Simulation summary

Calculations on the reaction O-Ni(acac)* + H2S → O-Ni(SH)* + Hacac (co-reactant's ligand exchange; following O-H* + Ni(acac)2 → O-Ni(acac)* + Hacac; the grafted Ni is bonded to one O and one OH of the surface) on α-cristobalite SiO2(101) with 4.9 single silanols per nm² (1.63 nm² cell) with r2SCAN+rVV10 yield a d(Ni–S) at the TS (bond formed) of 2.34 Å, a TS bond distance H-O, shorter of the two bonds formed in the reaction of 1.14 Å, a TS bond distance H-O, longer of the two bonds formed in the reaction of 1.35 Å, a transition-state interatomic distance of the S–H bond broken in the reaction of 1.75 Å, a transition-state interatomic distance of the O–H bond broken in the reaction of 1.09 Å and a transition-state interatomic distance of the Ni–O bond broken in the reaction, smaller of two values of 1.92 Å.